Computed values

compound & space group & system & functional & remark & result \\
\hline
C$_{5}$SiSn$_{2}$ & R3m, rhombohedral & - & r²SCAN & - & ΔH$_{f}$ 1.08 eV per atom \\
Lu$_{2}$O$_{6}$SnSr & R32, rhombohedral & - & GGA-PBE & - & V/N 14.6 Å³/atom \\
GeZn$_{2}$Zr & P4/mmm, tetragonal & - & SevenNet-0 (machine-learned potential) & without LO-TO splitting & highest phonon wavenumber at q = 0 (without LO–TO splitting) 215 cm-1 \\
GaAlN2 & P4/mmm & -3% uniaxial strain along [001], other dimensions held & GGA-PBE & without LO-TO splitting & highest phonon wavenumber at q = 0 (without LO–TO splitting) 695 cm-1 \\